[r²SCAN] MnMg2CaS4 (I4/mmm), calculated at 300 K: phonon frequency below which 50% of the heat is carried for a grain size of 100 nm = 138 cm-1, phonon frequency below which 90% of the heat is carried for a grain size of 100 nm = 264 cm-1
[r²SCAN+rVV10] B2 CsI: isochoric specific heat capacity (298 K) = 0.191 J g⁻¹ K⁻¹
[r²SCAN] AlPd2Ca2 (C2/c): rms displacement of Ca along the a axis at 298 K = 0.103 Å, b-axis RMS displacement of Ca at 298 K = 0.101 Å, rms displacement of Ca along c at 298 K = 0.108 Å, rms displacement of Pd along the a axis at 298 K = 0.093 Å, b-axis RMS displacement of Pd at 298 K = 0.100 Å, rms displacement of Pd along c at 298 K = 0.094 Å
[r²SCAN] AuRh2La2 (Cmmm): plasma energy ħω_p = 3.8 eV, rms Fermi velocity √⟨v_F²⟩ = 0.51 ×10⁶ m/s, ω_log = 6.7 meV, coupling-weighted RMS phonon energy = 8.9 meV, λ⟨(ħω)²⟩ = 52 meV², median phonon energy weighted by α²F(ω)/ω = 6.1 meV
[r²SCAN+rVV10] TaTe4 (P4/ncc), calculated at 600 K (remark: metallic, and in good metals electrons carry most of the heat; the lattice part leaves out scattering by electrons, so may be too high): lattice contribution to the thermal conductivity parallel to a = 1.3 W/mK, b-axis lattice thermal conductivity = 1.3 W/mK, lattice part of the thermal conductivity along c = 3.0 W/mK
[r²SCAN+rVV10 and r²SCAN] K3As (P6_3/mmc): strongest infrared line wavenumber = 89 cm-1, IR intensity of the most intense mode = 180 km/mol, total infrared intensity = 432 km/mol, frequency of the highest polar LO mode = 159 cm-1
[HSE06 with spin–orbit coupling] YKTe2 (R-3m), p-type conduction: Seebeck coefficient (1e+18 cm⁻³ doping, 300 K) = 392 uV/K, Seebeck coefficient (1e+19 cm⁻³ doping, 300 K) = 205 uV/K, Seebeck coefficient (1e+20 cm⁻³ doping, 300 K) = 74 uV/K, Seebeck coefficient (1e+21 cm⁻³ doping, 300 K) = 23 uV/K
[r²SCAN] HoAsSe (Pnma), calculated at 300 K (remark: metallic, and in good metals electrons carry most of the heat; the lattice part leaves out scattering by electrons, so may be too high): lattice contribution to the thermal conductivity parallel to a = 2.6 W/mK, b-axis lattice thermal conductivity = 7.9 W/mK, lattice part of the thermal conductivity along c = 6.9 W/mK